Computed values

With PET-OMat-S (machine-learned potential), we obtain for AlB2P2Sb [No. 156] a ΔEf of 0.00 eV/atom.